Simulation summary

[r2SCAN+SOC] LaIrSn3 (I4mm), (100) surface, 4.8 Å film: surface formation energy = 0.81 J/m²
[DFT-PBEsol] tetragonal Ga4AlAs5(1 0 0) slab (I-4), d_slab = 18.0 Å: surface formation energy = 1.02 J/m²
[vdW-DF] Co6Pd (I4/mmm), (100) surface, 6.3 Å film (remark: doubtful: it includes the strain energy of another functional's geometry): surface formation energy = 2.20 J/m²
[PET-MAD-S 1.6 (machine-learned potential)] orthorhombic Zr3CP(1 0 0) slab (Cmcm), d_slab = 3.4 Å: surface formation energy = 2.16 J/m²
[HISS] monoclinic Hf2V2C3(0 0 1) slab (C2/m), d_slab = 10.0 Å (remark: doubtful: it includes the strain energy of another functional's geometry): surface formation energy = 1.94 J/m²
[DFT-PBEsol] tetragonal lithium chloride(0 0 1) slab (P42/mnm), d_slab = 11.8 Å: surface formation energy = 0.25 J/m²
[DFT-r2SCAN] SnGeSe4 (P-42c), (101) surface, 10.1 Å film: surface formation energy = 0.21 J/m²
[r2SCAN+SOC] Ta5Ru (P4/mmm), (110) surface, 11.3 Å film (remark: doubtful: it includes the strain energy of another functional's geometry): surface formation energy = 2.78 J/m²
[DFT (LDA)] rhombohedral Y4CuZn2Ga(11-20) slab (R-3m), d_slab = 12.4 Å (remark: doubtful: it includes the strain energy of another functional's geometry): surface formation energy = 1.23 J/m²
[rev-vdW-DF2] SrZn2Ge2 (P4/nmm), (100) surface, 4.3 Å film (remark: doubtful: it includes the strain energy of another functional's geometry): surface formation energy = 0.84 J/m²
[DFT-HSE06] WC-type ruthenium monoboride(11-20) slab, d_slab = 8.5 Å (remark: doubtful: it includes the strain energy of another functional's geometry): surface formation energy = 3.14 J/m²
[DFT (LDA)] tetragonal Ta2Co2Al(1 0 0) slab (P4/mbm), d_slab = 13.6 Å (remark: doubtful: it includes the strain energy of another functional's geometry): surface formation energy = 3.03 J/m²
[r2SCAN+rVV10] tetragonal V2CoPd(1 1 0) slab (P4/mmm), d_slab = 7.4 Å: surface formation energy = 2.78 J/m²
[PBEsol+D3(BJ)] orthorhombic cesium selenide(0 1 0) slab (Fdd2), d_slab = 9.6 Å (remark: doubtful: it includes the strain energy of another functional's geometry): surface formation energy = 0.24 J/m²
[DFT-PBEsol] hexagonal americium(III) chloride(0001) slab (P63/m), d_slab = 6.2 Å: surface formation energy = 0.41 J/m²
[DFT-HSE06] ZrAgAl (P63/mmc), (11-20) surface, 9.1 Å film (remark: doubtful: it includes the strain energy of another functional's geometry): surface formation energy = 1.60 J/m²